When the formation of Al(CH3CH(CH3)O)* and CH3* from Al(CH3CH(CH3)O)(CH3)* on the Al3Ti(110) surface terminated by aluminum is calculated with harmonic transition-state theory on RPBE//rev-vdW-DF2, the log10 of the forward rate coefficient in s⁻¹ at 200 °C is 4.8, the log10 of the forward rate coefficient in s⁻¹ at 300 °C is 6.2, the log10 of the forward rate coefficient in s⁻¹ at 400 °C is 7.2 and the log₁₀(k_−1/s⁻¹), reverse step, per site with θ = 1 for each reacting adsorbate, T = 300 °C is 11.5.